Compound & Space group & Method & Result \\
\hline
Zr$_{2}$NiAs & Amm2, No. 38 & r2SCAN meta-GGA & quadrupole coupling size (As) 24.2 MHz; highest NQR line (As) 13.5 MHz \\
La$_{4}$CoAl & P2$_{1}$/m, No. 11 & r2SCAN meta-GGA & quadrupole coupling size (Al) 2.05 MHz; highest NQR line (Al) 0.596 MHz \\
Rb$_{3}$La$_{3}$ZrTe$_{8}$ & R-3m, No. 166 & r2SCAN+rVV10 & quadrupole coupling size (La) 15.7 MHz; highest NQR line (La) 3.36 MHz; field gradient Vzz (Zr) -0.59 ×10²¹ V/m²; field gradient's asymmetry (Zr) 0.00; quadrupole coupling size (Zr) 2.50 MHz; highest NQR line (Zr) 0.750 MHz \\
Ba6Sr8Ca & R-3 & r2SCAN meta-GGA & quadrupole coupling size (Ca) 0.269 MHz; highest NQR line (Ca) 0.058 MHz \\
ScCuSi$_{2}$ & Cmcm, No. 63 & r2SCAN meta-GGA & quadrupole coupling size (Cu) 3.13 MHz; highest NQR line (Cu) 1.69 MHz \\
In$_{2}$GaVO$_{6}$ & R3, No. 146 & r2SCAN+U & quadrupole coupling size (V) 10.6 MHz; highest NQR line (V) 2.27 MHz \\
Sc$_{2}$CoZn & Cmcm, No. 63 & r2SCAN meta-GGA & quadrupole coupling size (Co) 11.9 MHz; highest NQR line (Co) 2.37 MHz; field gradient Vzz (Zn) 0.83 ×10²¹ V/m²; field gradient's asymmetry (Zn) 0.26; quadrupole coupling size (Zn) 2.45 MHz; highest NQR line (Zn) 0.725 MHz \\
Y$_{4}$Bi$_{2}$SbAs & P2/m, No. 10 & r2SCAN+rVV10 & quadrupole coupling size (As) 6.27 MHz; highest NQR line (As) 3.52 MHz \\
BaIn$_{2}$Te$_{4}$ & Cccm, No. 66 & r2SCAN+rVV10 & quadrupole coupling size (In) 53.4 MHz; highest NQR line (In) 8.66 MHz \\
Ni$_{5}$GeAs$_{2}$ & Immm, No. 71 & r2SCAN meta-GGA & quadrupole coupling size (As) 79.2 MHz; highest NQR line (As) 40.5 MHz \\
SrAs$_{2}$O$_{6}$ & P-31m, No. 162 & r2SCAN meta-GGA & quadrupole coupling size (As) 7.55 MHz; highest NQR line (As) 3.77 MHz; field gradient Vzz (O) -10.9 ×10²¹ V/m²; field gradient's asymmetry (O) 0.95; quadrupole coupling size (O) 6.78 MHz; highest NQR line (O) 1.81 MHz \\
BaNiCuGa & R3m & r2SCAN meta-GGA & quadrupole coupling size (Ni) 19.3 MHz; highest NQR line (Ni) 9.64 MHz; field gradient Vzz (Cu) 7.21 ×10²¹ V/m²; field gradient's asymmetry (Cu) 0.00; quadrupole coupling size (Cu) 38.3 MHz; highest NQR line (Cu) 19.2 MHz \\
ordered Mg$_{0.25}$Zn$_{0.75}$Cu & P4/mmm, No. 123 & r2SCAN meta-GGA & quadrupole coupling size (Cu) 3.14 MHz; highest NQR line (Cu) 1.73 MHz \\
SrGa$_{2}$SnO$_{6}$ & R-3, No. 148 & r2SCAN meta-GGA & quadrupole coupling size (Ga) 18.4 MHz; highest NQR line (Ga) 9.18 MHz; field gradient Vzz (Sn) 7.35 ×10²¹ V/m²; field gradient's asymmetry (Sn) 0.00; field gradient Vzz (O) -3.74 ×10²¹ V/m²; field gradient's asymmetry (O) 0.48 \\
Y4ZnSe2S & P2/m & r2SCAN meta-GGA & quadrupole coupling size (S) 2.14 MHz; highest NQR line (S) 1.22 MHz \\
BaIr$_{12}$B$_{6}$ & R-3m, No. 166 & r2SCAN meta-GGA & quadrupole coupling size (B) 0.495 MHz; highest NQR line (B) 0.277 MHz \\